First-principles data

Q: What does HSE06 give for tetragonal intermetallic RhSn2 (I4/mcm) (biaxial ε∥ = +1%, (001) plane)?
A: The density of states within about 0.2 eV of the Fermi level is 0.293 states/eV per atom, the energy relative to the unstrained cell is 3.143 meV/atom and the mean in-plane stress, positive in tension is 2.517 GPa.